Computed values

compound; space group; system; functional; surface energy [J/m2]
orthorhombic CdHg2S3(010) slab; Imm2; 12.4-Å-thick slab; r2SCAN; 0.25